Simulation summary

MgZr2N3 (Immm, #71) was studied in DFT-r2SCAN, where its compression modulus equals 225 GPa.
BiCdO2F (Pnma, #62) was studied in r²SCAN+rVV10, where its compression modulus equals 46 GPa.
Within DFT-r2SCAN, metaboric acid (Pna2_1, #33) is found to have a compression modulus of 76 GPa.
Within DFT-r2SCAN, SiPS (Pnma) is found to have a compression modulus of 39 GPa.
HfTi3NbN5 (R3m, #160) was studied in DFT-r2SCAN, where its compression modulus equals 290 GPa.
LiHf4S7 (R3m, #160) was studied in r²SCAN+rVV10, where its compression modulus equals 50 GPa.
Within r²SCAN+rVV10, Ca4SbBr5 (Cmmm) is found to have a compression modulus of 30 GPa.
Li2BeSiS4 (P-42c) was studied in DFT-r2SCAN, where its compression modulus equals 57 GPa.
Within DFT-r2SCAN, Th2CF2 (P-3m1, #164) is found to have a compression modulus of 124 GPa.
Al4SiS8 (I-4m2, #119) was studied in DFT-r2SCAN, where its compression modulus equals 42 GPa.
Within DFT-r2SCAN, hafnium tungstate (P2_13, #198) is found to have a compression modulus of 103 GPa. In experiments on it, the bulk modulus is 69 GPa (α, 298 K).
Within r²SCAN+U, KCuFe2O4 (P-6m2, #187) is found to have a compression modulus of 134 GPa.
Within r²SCAN+rVV10, BeB10C4 (C2, #5) is found to have a compression modulus of 231 GPa.
Cs2ZnGeTe4 (C2/c, #15) was studied in r²SCAN+rVV10, where its compression modulus equals 20 GPa.
Within r²SCAN+rVV10, Mg3HgCd2Sb12 (C2, #5) is found to have a compression modulus of 35 GPa.
Mg4RhPt (I422, #97) was studied in DFT-r2SCAN, where its compression modulus equals 71 GPa.